Calculated properties

crystal & symmetry & functional & remark & maximum zone-center phonon frequency (no LO-TO splitting) [1/cm] \\
\hline
tetragonal Cu1 Ir2 Sc3 & P4/mmm & HSE06 & without LO-TO splitting & 340 \\